Computed values

Formula  Case  Functional  Remark  Result
low-density non-crystalline InGaZnO₄ (mass density 5.24 g/cm³)  O atom (bonded to 1 In, 1 Ga and 1 Zn; 3.69 Å from the defect) at an O vacancy (charge +2; the missing O was bonded to 1 Ga and 2 Zn; nearest metals Zn at 2.1 Å, Zn at 3.1 Å, Zn at 3.3 Å, Zn at 3.4 Å and In at 3.4 Å)  HSE06 on r2SCAN geometries  such values missed their lab check; a learned potential made the glass; includes a lasting rearrangement of the glass  oxygen-17 quadrupolar coupling C_Q 4.73 MHz
amorphous In-Ga oxide (In:Ga = 1:1)  O atom (bonded to 3 Ga; 3.09 Å from the defect) at an O vacancy (charge 0; the missing O was bonded to 2 In and 1 Ga; nearest metals Ga at 1.7 Å, In at 1.9 Å, In at 2.0 Å, Ga at 3.7 Å and In at 3.7 Å)  DFT-r2SCAN  such values missed their lab check; a learned potential made the glass; the structure isn't a minimum in HSE06  oxygen-17 quadrupolar coupling C_Q 6.38 MHz; asymmetry parameter of the nuclear quadrupole interaction 0.44